1. Mg3Y2P4 (P-43m), on the lattice of Mg3Y2As4: mBJ hole conductivity effective mass (directional harmonic mean) 0.751 m_0
2. In2GaAlO6 (Cm), -2% biaxial strain in the (001) plane: r2SCAN meta-GGA hole conductivity effective mass (directional harmonic mean) 2.095 m_0, E_strain 7.893 meV atom⁻¹, average in-plane stress (σxx + σyy)/2 (tensile > 0) -5.198 GPa